First-principles data

- EuLiSb [P63/mmc]: r2SCAN bulk modulus 36 GPa
- CaMoO4 [Cmcm]: r2SCAN bulk modulus 55 GPa; vs observed: CaMoO4 (I41/a): bulk modulus = 83 GPa
- Ca2Au2In [P4/mbm]: r2SCAN bulk modulus 57 GPa
- molybdite (MoO3): r2SCAN+rVV10 bulk modulus 61 GPa